DFT results

Formula & Space group & System & Theory & Remark & Result \\
\hline
MoNbS$_4$ & #187 & [11$\bar{2}$0] axis strained uniaxially by +1.5% & DFT (LDA) & - & density of states N(E) averaged over approximately E$_F$ ± 0.2 eV 0.438 states/eV per atom \\
ordered Mg$_{0.5}$Zn$_{0.5}$O & #216 & - & rigid-ion Morse (force field) & - & cell volume per atom 12 Å³/atom \\
ordered NiAl$_{0.75}$In$_{0.25}$ & #229 & - & PET-OMat-S (machine-learned potential) & without LO-TO splitting & highest-frequency Γ mode without LO–TO splitting 307 cm⁻¹ \\
RbGeBrI$_2$ & #8 & [001] axis strained uniaxially by +3.6% & DFT-PBEsol & - & cell volume per atom 40 Å³/atom \\